Computed values

sodium zinc arsenate (P6$_{3}$) by DFT-r2SCAN => 2p-projected electron count per O site in the occupied bands 5.1, DOS-weighted average of E − E$_{VBM}$ over occupied O 2p states -2.16 eV
K2Be2SnF8 (R-3m) by DFT-r2SCAN => nearest-neighbour bond length d(Be–F) 1.53 angstrom, nearest-neighbour bond length d(Sn–F) 2.51 angstrom, nearest-neighbour bond length d(K–F) 2.52 angstrom